{"formula": "GaGe2V5", "sg": "I4/mcm", "case": "(101) face, 4.3 Å film", "xc": "DFT (PBEsol)", "work function φ [eV]": 4.2}
{"formula": "AuCa2Pd", "sg": "P21/m", "case": "(010) face, 8.9 Å film", "xc": "HSE06 hybrid DFT", "work function φ [eV]": 2.9}
{"formula": "Ga3Ir2Pd", "sg": "P4/mmm", "case": "(110) face, 8.2 Å film", "xc": "DFT (PBEsol)", "work function φ [eV]": 5.0}
{"formula": "La2Pd2Ge", "sg": "P4/mbm", "case": "(101) surface, 10.6 Å film", "xc": "r2SCAN+D3(BJ)-ATM", "work function φ [eV]": 2.9}